{"formula": "Nb1 S1 Se1", "sg": "P6_3mc", "xc": "LDA", "density of states at the Fermi level [states/eV per atom]": 0.984}
{"formula": "Sc2GaIn3N6", "sg": "C2/m", "xc": "PBEsol", "shear modulus (Hill average) [GPa]": 107.3, "Young's modulus (Hill average) [GPa]": 272.1, "highest zone-centre vibration of the computed cell [cm⁻¹]": 590.6, "energy of mixing from ScInN2 and GaInN2 in the R-3m structure [meV/atom]": 10.59, "Poisson's ratio (Hill average)": 0.268, "longitudinal speed of sound in a polycrystal [km/s]": 6.950}
{"formula": "Co1 Ni1 Si8 Ti2", "sg": "Cmmm", "case": "neutral Si self-interstitial (Si_i), supercell size: 24 atoms", "xc": "PBE", "density of states within about 0.4 eV of the Fermi level [states/eV per atom]": 0.329}
{"formula": "CoFe", "sg": "Cmmm", "case": "(100) surface, 8.3 Å film", "xc": "LDA (VWN)", "density of states within about 0.2 eV of the Fermi level [states/eV per atom]": 1.099, "spin polarisation near the Fermi level [%]": -68.50, "largest spin moment on one atom [μB]": 2.808}
{"formula": "Hf1 Se8 Ti1 Zr2", "sg": "P2/m", "case": "ultrathin sheet, 1 layer thick", "xc": "r2SCAN+rVV10", "electron affinity [eV]": 5.4}
{"formula": "Zn3SSeTe", "sg": "P3m1", "xc": "Stillinger-Weber (force field)", "volume [Å³/atom]": 24}
{"formula": "TaWMo", "sg": "Cmmm", "xc": "rSCAN", "calculated band gap [eV]": 0.0}
{"formula": "LiAg3", "sg": "P63/mmc", "case": "neutral Ag vacancy, 24-atom cell", "xc": "PBEsol", "density of states within about 0.4 eV of the Fermi level [states/eV per atom]": 0.285}
{"formula": "Zn3CdSe4", "sg": "P-43m", "case": "In substituting for Cd, 1 in 4", "xc": "PET-OMAD-S (machine-learned potential)", "substitution energy [eV]": 0.5}
{"formula": "Ge2 In1 Te5 Y1", "sg": "P3m1", "case": "neutral Ge-site vacancy (VGe) (site 1 of 2), 36-atom cell, chemical potentials of the pure elements", "xc": "rev-vdW-DF2", "remark": "doubtful", "defect formation energy [eV]": 0.7}
{"formula": "TaSiC2", "sg": "P3m1", "case": "(11-20) surface, 8.0 Å film", "xc": "PBEsol", "ionization energy [eV]": 4.3}
{"formula": "Ge1 O4 Si1", "sg": "P2_1", "xc": "PBE", "volume [Å³/atom]": 16}
{"formula": "Ge1 Si3", "sg": "R-3", "case": "In replacing Ge (InGe), substituted fraction x = 1/8", "xc": "PBEsol", "density of states within about 0.4 eV of the Fermi level [states/eV per atom]": 0.168}
{"formula": "rhombohedral Bi2Se3", "sg": "R-3m", "xc": "LDA", "calculated gap between filled and empty levels [eV]": 0.034}
{"formula": "MnS", "sg": "R-3m", "case": "Fe substituting for Mn, 1 in 14", "xc": "PBEsol", "lattice constant a [Å]": 3.559, "lattice constant c [Å]": 8.664, "mean distance from the doped site to its 6 nearest neighbours [Å]": 2.462, "change in volume per atom [%]": -1.210}
{"formula": "Nb1 O4 Y1 (010)", "sg": "P2/c", "case": "10.8 Å thick layer", "xc": "PBE", "remark": "doubtful: it includes the strain energy of another functional's geometry", "surface energy [J/m2]": 1.3}